Computed values

r²SCAN predicts that orthorhombic NiRu intermetallic (Pmmn) has a largest magnetic moment from the spin density integrated over an atomic sphere of 0.34 Bohr magnetons.